DFT results

acetic acid adsorbed on bare amorphous InGaZnO4, coverage 0.86 per nm², reacted: split into C2H3O2 (on In and Zn) and H (on O), 1 O-H bond opened by HSE06-D3//r2SCAN+rVV10 (remark: not checked against measurements; one small patch, and a learned potential made the glass; other products may be lower) -> reactive adsorption energy from the gas (negative if exothermic) -2.27 eV
gaseous SiF3, name: silicon trifluoride by ωB97M-V//ωB97X-D3(BJ) -> adiabatic ionization energy 9.00 eV, adiabatic electron affinity 2.54 eV